Compound & Space group & System & Theory & Remark & Result & measured \\
\hline
CdZnSiGeAs4 & I-4 & - & PET-MAD-S 1.6+D3(BJ) (machine-learned potential) & - & mean atomic volume 23 Å^3/atom & - \\
(110) Sc5Ru4In surface & P4/mmm & 9.1 Å thin film & r²SCAN+D3(BJ)-ATM & - & electronic density of states near the Fermi level (within about 0.2 eV) 0.710 states/eV per atom & - \\
AlB2-type YB2 & P6/mmm & - & r²SCAN & - & electronic density of states near the Fermi level (within about 0.4 eV) 0.296 states/eV per atom & - \\
CuAlSe2 & P4_2/m & neutral selenium monovacancy (VSe), supercell of 32 atoms & HSE06 & - & computed largest gap near E_F 3.300 eV; computed E_gap (HOMO-LUMO) 3.300 eV & undoped CuAlSe2 (chalcopyrite, I-42d): band gap = 2.7 eV (direct) \\
Ca2ZnSi2O7 & P-421m & Bi substituting for Zn, 1 in 4 & r²SCAN & - & net magnetic moment of the simulation cell (spin only) 1 Bohr magnetons & - \\
K2CdGeSe4 & - & (100) slab, ca. 8 Å thick, in the ordered crystal's own setting, outermost Se sites occupied by Te & HISS+SOC & - & computed band-gap energy 2.4 eV & - \\
Pd2Sn & Pnma & - & rev-vdW-DF2 & - & electronic density of states near the Fermi level (within about 0.4 eV) 0.357 states/eV per atom & - \\
La2TiZnBiAsO2 & I212121 & - & HSEsol & doubtful: it includes the strain energy of another functional's geometry & mixing energy relative to La2TiZnAs2O2 and La2TiZnBi2O2 in the P-4m2 structure 17.75 meV atom⁻¹ & - \\
YScIr & P-62m & (10-10) surface, 12.2 Å film & HSE06 & - & computed band-gap energy 0.0 eV & - \\
TaRuCoGa & F-43m & - & HSE06 & doubtful: it includes the strain energy of another functional's geometry & formation energy -0.6 eV per atom & - \\
(010) BeZnSe2 surface & Pmc2_1 & 6.6 Å thin film & PBEsol & - & surface energy γ 0.4 J/m² & - \\
(100) IrSn4 surface & P4/nbm & 12.7 Å thin film & WC & doubtful: it includes the strain energy of another functional's geometry & surface energy γ 1.1 J/m² & - \\
LaRuZn & - & (10-10) film, about 12 Å thick (on the ordered crystal's own axes), with Y for the outermost La & r²SCAN & - & electron work function 3.0 eV & - \\
(110) full-Heusler TiNi2Sn surface & - & 4.3 Å thin film & WC & doubtful: it includes the strain energy of another functional's geometry & surface energy γ 1.8 J/m² & - \\
SrAg2GaSn & I4mm & - & r²SCAN & - & electronic density of states near the Fermi level (within about 0.4 eV) 0.409 states/eV per atom & - \\
Pd6Au2Ag & C2/m & neutral Ag vacancy, 36-atom cell & PBEsol & - & electronic density of states near the Fermi level (within about 0.4 eV) 1.313 states/eV per atom & - \\